Computed values

formula & space group & theory & near-Fermi-level density of states (DOS, window half-width ≈ 0.2 eV) [states/eV per atom] \\
\hline
LiSrBa & I4mm, #107 & hybrid DFT (HSE06) & 1.086 \\